Simulation summary

Task: estimate the r²SCAN result for an O atom (bonded to 2 In, 1 Ga and 1 Zn; 3.58 Å from the defect) at an O vacancy holding two H (charge +2; as one H on metal and a hydroxyl; the missing O was bonded to 2 In and 2 Zn; nearest metals In at 1.9 Å, In at 2.1 Å, Zn at 2.4 Å, Zn at 3.1 Å and Ga at 3.6 Å) in amorphous InGaZnO<sub>4</sub> with a low mass density of 5.53 g cm⁻³ (remark: such values missed their lab check; a learned potential made the glass).
Answer: ¹⁷O quadrupole coupling constant (C_Q) 2.23 MHz and η (EFG) 0.58

Task: estimate the r²SCAN result for an O atom (bonded to 2 In, 1 Ga and 1 Zn; to 1 In, 1 Ga and 1 Zn without the defect; 3.57 Å from the defect) at an O vacancy holding one H (charge -1; as H on metal; the missing O was bonded to 2 In and 2 Zn; nearest metals Zn at 1.5 Å, Zn at 2.1 Å, In at 2.5 Å, In at 2.5 Å and In at 2.9 Å) in In-Ga-Zn oxide (amorphous, 2:1:1 metal atomic ratio) (remark: such values missed their lab check; a learned potential made the glass; it may ionize in a larger cell; metals trap two of the electrons, and in HSE06 such forms are almost never as stable as charge +1; includes a lasting rearrangement of the glass).
Answer: ¹⁷O quadrupole coupling constant (C_Q) -3.02 MHz and η (EFG) 0.76

Q: What does HSE06 on r2SCAN geometries give for an O atom (bonded to 2 In, 1 Ga and 1 Zn; to 2 In and 1 Zn without the defect; 3.06 Å from the defect) at an O vacancy holding two H (charge +2; as one H on metal and a hydroxyl; the missing O was bonded to 4 In; nearest metals In at 2.1 Å, In at 2.3 Å, In at 2.6 Å, In at 2.6 Å and In at 3.3 Å) in In-Ga-Zn oxide (amorphous, 4:2:3 metal atomic ratio) (remark: such values missed their lab check; a learned potential made the glass; the sign means little, as η is near 1)?
A: The ¹⁷O quadrupole coupling constant (C_Q) is 2.25 MHz.